Compound & Space group & Case & Method & Result \\
\hline
cubic KSc$_{3}$VP$_{4}$ & P$\bar{4}$3m & ε$_{biax}$ = -2.4% in the (001) plane & LDA & mean atomic volume 25.3 A^3/atom \\
trigonal Mo$_{2}$Se$_{3}$Te & P3m1 & - & PBE+D3(BJ) & minimum optical phonon frequency ω$_{min}$ at the Γ point (imaginary modes negative) 30.39 1/cm \\